According to DFT (r2SCAN), the (010) surface of brookite TiO2 (Pbca) (13.8 Å film) has a valence band maximum below the vacuum level of 8.16 eV. When TiO2 (phase not stated) is measured, the ionisation energy is 7.3 eV.

According to DFT (LDA), the (110) facet of indium antimonide (InSb) (t_film = 11.6 Å) has a valence band maximum below the vacuum level of 4.61 eV. Measurements on it find an ionisation energy of 4.77 eV (single crystal, (110) face, photoelectric threshold).